Calculated properties

At the RPBE//r²SCAN+rVV10 level, the reaction O-H* + SiMe4 → O-SiMe3* + CH4 (first ligand exchange) on α-cristobalite SiO2(101) slab with 4.9 single Si–OH groups per square nanometer of surface (calculated in a cell of 1.63 square nanometers) (remark: not checked against measurements) shows an energy change on reactant adsorption (adsorbed minus separated) of 0.23 eV, an overall reaction energy ΔE (isolated reactants → isolated products) of -1.00 eV, a ΔE_rxn from separated reactants to products still adsorbed on the surface of -0.90 eV and a desorption energy of the gas-phase product of -0.10 eV.